Calculated properties

Ag4CuAl3 (P2/m) was studied in MACE-MPA-0 (machine-learned potential), where its Hill shear modulus equals 26.10 GPa, its Young's modulus E in the Hill approximation equals 71.32 GPa, its Poisson's ratio (Hill) equals 0.366, its polycrystalline longitudinal sound velocity equals 4.077 km/s, its polycrystalline transverse sound velocity equals 1.872 km/s and its Debye temperature from elastic wave velocities equals 249.0 K.

Within MACE-MPA-0 (machine-learned potential), Mg2Rh2Si (P4/mbm) is found to have a Hill shear modulus of 38.27 GPa, a Young's modulus E in the Hill approximation of 102.9 GPa, a C11 of 166.0 GPa, a C12 of 131.5 GPa, a C13 of 67.67 GPa and a C33 of 148.2 GPa.

Cs2MgFeH6 (P-3m1) was studied in LDA, where its Hill shear modulus equals 13.74 GPa, its Young's modulus E in the Hill approximation equals 34.87 GPa, its C11 equals 39.58 GPa, its C12 equals 18.97 GPa, its C13 equals 0.70 GPa and its C33 equals 119.0 GPa.

Rb2Cu2Mn2TeS3 (C2) was studied in PET-OMat-S (machine-learned potential) (remark: not the ground state), where its Hill shear modulus equals 11.49 GPa, its Young's modulus E in the Hill approximation equals 30.11 GPa, its largest normal-mode wavenumber at the simulation cell's Brillouin-zone center equals 269.3 cm-1, its alloy formation enthalpy from the I-4m2 parent compounds RbCuMnTe2 and RbCuMnS2 equals 14.70 meV per atom, its Poisson's ratio (Hill) equals 0.310 and its polycrystalline longitudinal sound velocity equals 3.113 km/s.

InGa4P3As2 (Imm2) was studied in PET-MAD-S 1.6 (machine-learned potential), where its Hill shear modulus equals 41.45 GPa, its Young's modulus E in the Hill approximation equals 103.5 GPa, its largest normal-mode wavenumber at the simulation cell's Brillouin-zone center equals 361.7 cm-1, its Poisson's ratio (Hill) equals 0.248, its Vickers hardness HV from an empirical formula equals 6.259 GPa and its polycrystalline longitudinal sound velocity equals 5.110 km/s.

Within r2SCAN, Ag2In2STe3 (C2) is found to have a Hill shear modulus of 14.33 GPa, a Young's modulus E in the Hill approximation of 38.79 GPa, a Poisson's ratio (Hill) of 0.353, a polycrystalline longitudinal sound velocity of 3.333 km/s, a polycrystalline transverse sound velocity of 1.588 km/s and a Debye temperature from elastic wave velocities of 168.6 K.

Within PET-OMat-S (machine-learned potential), MoGaO4 (I4_1md) is found to have a Hill shear modulus of 91.05 GPa, a Young's modulus E in the Hill approximation of 236.8 GPa, a C11 of 372.1 GPa, a C12 of 51.54 GPa, a C13 of 146.7 GPa and a C33 of 357.8 GPa.

Within PET-OMat-S (machine-learned potential), Hf3TaMn4 (P4/mmm) is found to have a Hill shear modulus of 60.02 GPa, a Young's modulus E in the Hill approximation of 159.4 GPa, a C11 of 278.2 GPa, a C12 of 99.66 GPa, a C13 of 94.27 GPa and a C33 of 259.2 GPa.

Within MACE-MPA-0 (machine-learned potential), YScTaNbO8 (P2) is found to have a Hill shear modulus of 49.33 GPa, a Young's modulus E in the Hill approximation of 132.1 GPa, a largest normal-mode wavenumber at the simulation cell's Brillouin-zone center of 779.1 cm-1, an alloy formation enthalpy from the P2 parent compounds YScTa2O8 and YScNb2O8 of -1.144 meV per atom, a Poisson's ratio (Hill) of 0.339 and a polycrystalline longitudinal sound velocity of 5.878 km/s.

Within MACE-MPA-0 (machine-learned potential), LuCoH3 (Cmcm) is found to have a Hill shear modulus of 70.53 GPa, a Young's modulus E in the Hill approximation of 176.6 GPa, a Poisson's ratio (Hill) of 0.252, a polycrystalline longitudinal sound velocity of 4.788 km/s, a polycrystalline transverse sound velocity of 2.756 km/s and a Debye temperature from elastic wave velocities of 446.9 K.

Within PET-OMat-S (machine-learned potential), Sc2PdPt3Zn3 (Cm) is found to have a Hill shear modulus of 45.26 GPa, a Young's modulus E in the Hill approximation of 122.0 GPa, a largest normal-mode wavenumber at the simulation cell's Brillouin-zone center of 250.7 cm-1, an alloy formation enthalpy from the C2/m parent compounds Sc2Pt4Zn3 and Sc2Pd4Zn3 of -5.483 meV per atom, a Poisson's ratio (Hill) of 0.347 and a polycrystalline longitudinal sound velocity of 4.139 km/s.

Sr2HgAsSb (Cmc2_1) was studied in MACE-MPA-0 (machine-learned potential), where its Hill shear modulus equals 16.15 GPa, its Young's modulus E in the Hill approximation equals 41.77 GPa, its Poisson's ratio (Hill) equals 0.293, its polycrystalline longitudinal sound velocity equals 3.017 km/s, its polycrystalline transverse sound velocity equals 1.633 km/s and its Debye temperature from elastic wave velocities equals 172.0 K.

RbScHgBr6 (P312) was studied in PBEsol, where its Hill shear modulus equals 3.58 GPa, its Young's modulus E in the Hill approximation equals 9.82 GPa, its C11 equals 25.97 GPa, its C12 equals 15.88 GPa and its C13 equals 9.86 GPa.

Within r2SCAN, ZnHgGe2P2As2 (P1) is found to have a Hill shear modulus of 41.84 GPa, a Young's modulus E in the Hill approximation of 105.3 GPa, a largest normal-mode wavenumber at the simulation cell's Brillouin-zone center of 374.8 cm-1, a Poisson's ratio (Hill) of 0.259, a polycrystalline longitudinal sound velocity of 4.726 km/s and a polycrystalline transverse sound velocity of 2.697 km/s.

Within PET-MAD-S 1.6 (machine-learned potential), Y2RhSi2 (P4/mbm) is found to have a Hill shear modulus of 71.72 GPa, a Young's modulus E in the Hill approximation of 177.7 GPa, a C11 of 193.5 GPa, a C12 of 80.81 GPa, a C13 of 68.30 GPa and a C33 of 199.0 GPa.

Y2Ag2Ga3 (C2/m) was studied in PET-MAD-S 1.6 (machine-learned potential), where its Hill shear modulus equals 42.37 GPa, its Young's modulus E in the Hill approximation equals 107.9 GPa, its Poisson's ratio (Hill) equals 0.273, its polycrystalline longitudinal sound velocity equals 4.368 km/s, its polycrystalline transverse sound velocity equals 2.441 km/s and its Debye temperature from elastic wave velocities equals 297.5 K.

Mg8Ru4Al3In (Imm2) was studied in PET-OMat-S (machine-learned potential), where its Hill shear modulus equals 33.05 GPa, its Young's modulus E in the Hill approximation equals 87.36 GPa, its largest normal-mode wavenumber at the simulation cell's Brillouin-zone center equals 358.2 cm-1, its alloy formation enthalpy from the P63/mmc parent compounds Mg2RuIn and Mg2RuAl equals 6.367 meV per atom, its Poisson's ratio (Hill) equals 0.322 and its polycrystalline longitudinal sound velocity equals 5.281 km/s.

Within PBEsol, CsZnCdBO3Cl2 (R3) is found to have a Hill shear modulus of 10.33 GPa, a Young's modulus E in the Hill approximation of 27.78 GPa, a largest normal-mode wavenumber at the simulation cell's Brillouin-zone center of 1234 cm-1, an alloy formation enthalpy from the R32 parent compounds CsZn2BO3Cl2 and CsCd2BO3Cl2 of -1.155 meV per atom, a Poisson's ratio (Hill) of 0.344 and a polycrystalline longitudinal sound velocity of 3.614 km/s.

Within PET-OMat-S (machine-learned potential), CuBS2 (P2_1) is found to have a Hill shear modulus of 33.52 GPa, a Young's modulus E in the Hill approximation of 84.67 GPa, a Poisson's ratio (Hill) of 0.263, a polycrystalline longitudinal sound velocity of 5.365 km/s, a polycrystalline transverse sound velocity of 3.042 km/s and a Debye temperature from elastic wave velocities of 400.7 K.

Within EAM (force field), Co2Ni2Cu3 (R-3m) is found to have a Hill shear modulus of 64.56 GPa, a Young's modulus E in the Hill approximation of 169.2 GPa, a C11 of 267.8 GPa, a C12 of 108.7 GPa, a C13 of 81.12 GPa and a C33 of 265.3 GPa.

MnSn4Te5 (I4) was studied in MACE-MPA-0 (machine-learned potential), where its Hill shear modulus equals 18.53 GPa, its Young's modulus E in the Hill approximation equals 47.15 GPa, its C11 equals 88.75 GPa, its C12 equals 22.31 GPa, its C13 equals 10.08 GPa and its C33 equals 58.32 GPa.

Within PET-OMAD-S (machine-learned potential), ZrTiSi (I4/mmm) is found to have a Hill shear modulus of 63.22 GPa, a Young's modulus E in the Hill approximation of 161.7 GPa, a C11 of 165.3 GPa, a C12 of 113.2 GPa, a C13 of 73.10 GPa and a C33 of 249.2 GPa.

Within PET-OMat-S (machine-learned potential), Co5Ag3 (P3m1) is found to have a Hill shear modulus of 46.00 GPa, a Young's modulus E in the Hill approximation of 124.1 GPa, a C11 of 229.9 GPa, a C12 of 127.3 GPa, a C13 of 78.91 GPa and a C33 of 214.7 GPa.

Cu6TaVTe8 (P-4m2) was studied in PBEsol, where its Hill shear modulus equals 22.41 GPa, its Young's modulus E in the Hill approximation equals 55.67 GPa, its C11 equals 66.26 GPa and its C12 equals 21.12 GPa.

MgTi2Ir2 (P4/mbm) was studied in MACE-MPA-0 (machine-learned potential), where its Hill shear modulus equals 41.50 GPa, its Young's modulus E in the Hill approximation equals 113.4 GPa, its C11 equals 173.9 GPa, its C12 equals 149.4 GPa, its C13 equals 89.16 GPa and its C33 equals 273.7 GPa.

Fr4CuBr3 (Cmmm) was studied in r2SCAN, where its Hill shear modulus equals 4.45 GPa, its Young's modulus E in the Hill approximation equals 11.64 GPa, its Poisson's ratio (Hill) equals 0.309, its polycrystalline longitudinal sound velocity equals 1.836 km/s, its polycrystalline transverse sound velocity equals 0.965 km/s and its Debye temperature from elastic wave velocities equals 86.10 K.

Ru2Ni6SiGe3 (Pm) was studied in PET-OMat-S (machine-learned potential), where its Hill shear modulus equals 52.59 GPa, its Young's modulus E in the Hill approximation equals 144.2 GPa, its largest normal-mode wavenumber at the simulation cell's Brillouin-zone center equals 377.3 cm-1, its alloy formation enthalpy from the Pmc21 parent compounds RuNi3Ge2 and RuNi3Si2 equals -3.353 meV per atom, its Poisson's ratio (Hill) equals 0.371 and its polycrystalline longitudinal sound velocity equals 5.350 km/s.

W6P5N (P-62m) was studied in SevenNet-l3i5 (machine-learned potential), where its Hill shear modulus equals 96.54 GPa, its Young's modulus E in the Hill approximation equals 255.1 GPa, its largest normal-mode wavenumber at the simulation cell's Brillouin-zone center equals 473.3 cm-1, its alloy formation enthalpy from the P-6m2 parent compounds WN and WP equals 115.5 meV per atom, its Poisson's ratio (Hill) equals 0.321 and its polycrystalline longitudinal sound velocity equals 5.298 km/s.

Mg5Pd (P4/mmm) was studied in SevenNet-0 (machine-learned potential), where its Hill shear modulus equals 13.71 GPa, its Young's modulus E in the Hill approximation equals 37.58 GPa, its C11 equals 69.48 GPa, its C12 equals 40.20 GPa, its C13 equals 42.26 GPa and its C33 equals 52.71 GPa.

Ti4MoIr5 (P4/mmm) was studied in PET-OMAD-S (machine-learned potential), where its Hill shear modulus equals 86.36 GPa, its Young's modulus E in the Hill approximation equals 231.8 GPa, its C11 equals 411.7 GPa, its C12 equals 120.5 GPa, its C13 equals 195.4 GPa and its C33 equals 356.8 GPa.

Within PET-MAD-S 1.6+D3(BJ) (machine-learned potential), WMoS3Te (Cm) is found to have a Hill shear modulus of 32.54 GPa, a Young's modulus E in the Hill approximation of 81.10 GPa and a Poisson's ratio (Hill) of 0.246.

Within PET-MAD-S 1.6 (machine-learned potential), Cd3ZnS3Te (R3m) is found to have a Hill shear modulus of 18.50 GPa, a Young's modulus E in the Hill approximation of 50.00 GPa, a C11 of 83.73 GPa, a C12 of 40.57 GPa, a C13 of 40.58 GPa and a C33 of 93.22 GPa.